Calculated properties

Task: estimate the r²SCAN result for AlBAs₂ [P4̄m2] (-2% biaxial strain in the (100) plane) (remark: without LO-TO splitting).
Answer: maximum zone-center phonon frequency (no LO-TO splitting) 647 cm⁻¹

Task: estimate the HSE06 result for HgPb₆STe₆ [R3m] (remark: without LO-TO splitting).
Answer: maximum zone-center phonon frequency (no LO-TO splitting) 188 cm⁻¹